DFT results

With ωB97M-V/SMD//B3LYP-D4, we obtain for the Br<sub>2</sub>-induced oxidation in water of the Ga–P linkage in a Ga(OH)<sub>2</sub>(H<sub>2</sub>O)–PH<sub>2</sub> cluster representing GaP (microsolvated by 3 additional H2O, c(etchant) = 1 mol/L, oxidation in multiple steps) (remark: this method missed its lab check; includes the metal's uptake of water; the metal may hold too few waters) an electronic energy of the intermediate relative to the separated reactants (with the bond whole and no new group other than water on the metal after the oxidant has split) of -246.6 kJ/mol.